First-principles data

compound	symmetry	system	theory	result
cubic Sc2O3	Ia-3	Al on Sc's site, site 8a at 0 0 0	r²SCAN with HSE06 band edges	unpaired electrons (charge +2) 0.00
orthorhombic Co₂Ni₅Pt	Pbam	-	r²SCAN + spin-orbit coupling	magnetic anisotropy constant 0.93 MJ/m³; magnetic anisotropy energy 0.075 meV per magnetic atom; magnetic anisotropy field 2.3 T; magnetic hardness parameter 1.06; bound on the energy product 207 kJ/m³
monoclinic KBeInF₄	P2₁/m	-	r²SCAN+rVV10 shifted to the HSE06 gap	direct absorption at 589 nm 14 per μm
trigonal SrLa₂C	P3̄m1	-	DFT (r2SCAN)	plasma frequency 2.39 eV; rms Fermi velocity 2.90 ×10⁵ m/s; resistivity times mean free path 25.8 ×10⁻¹⁶ Ω m²; lowest plasma frequency 2.07 eV; highest plasma frequency 2.53 eV; resistivity times mean free path along best axis 23.4 ×10⁻¹⁶ Ω m²
monoclinic La₈PtSn₂	C2/m	-	DFT (r2SCAN)	field gradient Vzz (Pt) -3.26 ×10²¹ V/m²; field gradient's asymmetry (Pt) 0.53
pyrochlore Bi₂Ir₂O₇(100)/cubic In₂O₃(100) interface	-	-	r²SCAN+rVV10	interface dipole -0.70 eV
rhombohedral LaAu₃F₁₂	R3̄c	-	DFT (r2SCAN)	hole Frohlich coupling 13.0
orthorhombic La₃Co₂Ge₂	Immm	-	r²SCAN + spin-orbit coupling	magnetic anisotropy constant 0.66 MJ/m³; magnetic anisotropy energy 0.34 meV per magnetic atom
stannite Cu₂CdGeTe₄(110)/SiO₂(100) (I4̄2d) interface	-	-	r²SCAN+rVV10	work of separation 0.39 J/m²; interface dipole -0.60 eV
trigonal Na₁₄Cd₂O₉	P3̄	Cd_Na, site 6g at 0.04 0.36 0.09, in the growth that favours it most	r²SCAN with HSE06 band edges	formation energy with Fermi level in mid gap -0.29 eV
BaFeF6	I4/mmm	-	r²SCAN + spin-orbit coupling	magnetic anisotropy constant -1.00 MJ/m³; magnetic anisotropy energy -1.1 meV per magnetic atom
Sr4Ir2Zn3	C2/m	-	DFT (r2SCAN)	field gradient Vzz (Ir) 21.1 ×10²¹ V/m²; field gradient's asymmetry (Ir) 0.54; quadrupole coupling size (Ir) 416 MHz; highest NQR line (Ir) 218 MHz